Simulation summary

We ran r2SCAN meta-GGA on cubic Rh6Mg2N (space group Fm-3m) and found that its absorption of a small sphere in water (400 to 700 nm) is 19 μm²/μm³ and its absorption of a small sphere in water (700 to 1350 nm) is 3.5 μm²/μm³. When trigonal AlFe2Ba3O9 (space group P-3m1) is calculated with r²SCAN+U, the absorption of a small sphere in water (400 to 700 nm) is 18 μm²/μm³ and the absorption of a small sphere in water (700 to 1350 nm) is 15 μm²/μm³. When rhombohedral Zn15Pd2Ca2 (space group R-3m) is calculated with r2SCAN meta-GGA, the absorption of a small sphere in water (400 to 700 nm) is 16 μm²/μm³ and the absorption of a small sphere in water (700 to 1350 nm) is 2.5 μm²/μm³. When Ru2Rh6Pt (space group C2/m) is calculated with r2SCAN meta-GGA, the absorption of a small sphere in water (400 to 700 nm) is 6.1 μm²/μm³ and the absorption of a small sphere in water (700 to 1350 nm) is 1.4 μm²/μm³. We ran r2SCAN meta-GGA on tetragonal Bi2GaAu7 (space group P-4m2) and found that its absorption of a small sphere in water (400 to 700 nm) is 15 μm²/μm³ and its absorption of a small sphere in water (700 to 1350 nm) is 2.8 μm²/μm³. When orthorhombic Sn2Ti5As2 (space group Cmce) is calculated with r2SCAN meta-GGA, the absorption of a small sphere in water (400 to 700 nm) is 15 μm²/μm³ and the absorption of a small sphere in water (700 to 1350 nm) is 6.0 μm²/μm³. We ran r2SCAN meta-GGA on orthorhombic In3Au3Ba (space group Pmmn) and found that its absorption of a small sphere in water (400 to 700 nm) is 18 μm²/μm³ and its absorption of a small sphere in water (700 to 1350 nm) is 3.9 μm²/μm³. We ran r2SCAN meta-GGA on rhombohedral Ru3FeSc2 (space group R-3m) and found that its absorption of a small sphere in water (400 to 700 nm) is 11 μm²/μm³ and its absorption of a small sphere in water (700 to 1350 nm) is 2.7 μm²/μm³. We ran r2SCAN meta-GGA on tetragonal GaAg5Mg (space group P4/mmm) and found that its absorption of a small sphere in water (400 to 700 nm) is 18 μm²/μm³ and its absorption of a small sphere in water (700 to 1350 nm) is 1.9 μm²/μm³. When tetragonal SnGaRh2Ca (space group P4/nmm) is calculated with r2SCAN meta-GGA, the absorption of a small sphere in water (400 to 700 nm) is 22 μm²/μm³ and the absorption of a small sphere in water (700 to 1350 nm) is 5.6 μm²/μm³. When Sc3In2Te6 (space group C2/m) is calculated with r²SCAN+rVV10, the absorption of a small sphere in water (400 to 700 nm) is 10 μm²/μm³ and the absorption of a small sphere in water (700 to 1350 nm) is 2.3 μm²/μm³. We ran r²SCAN+rVV10 on monoclinic Bi2La4SbTe (space group P2/m) and found that its absorption of a small sphere in water (400 to 700 nm) is 11 μm²/μm³ and its absorption of a small sphere in water (700 to 1350 nm) is 3.1 μm²/μm³. When orthorhombic Au4La3Ge4 (space group Immm) is calculated with r2SCAN meta-GGA, the absorption of a small sphere in water (400 to 700 nm) is 15 μm²/μm³ and the absorption of a small sphere in water (700 to 1350 nm) is 6.0 μm²/μm³. We ran r2SCAN meta-GGA on rhombohedral Al2Au2Mg2Ca (space group R-3m) and found that its absorption of a small sphere in water (400 to 700 nm) is 26 μm²/μm³ and its absorption of a small sphere in water (700 to 1350 nm) is 5.4 μm²/μm³. When orthorhombic ordered Sr1.5Ca1.5Pd2 (space group Amm2) is calculated with r2SCAN meta-GGA, the absorption of a small sphere in water (400 to 700 nm) is 31 μm²/μm³ and the absorption of a small sphere in water (700 to 1350 nm) is 5.9 μm²/μm³. When monoclinic IrMg8Ge2 (space group C2/m) is calculated with r2SCAN meta-GGA, the absorption of a small sphere in water (400 to 700 nm) is 10 μm²/μm³ and the absorption of a small sphere in water (700 to 1350 nm) is 3.3 μm²/μm³.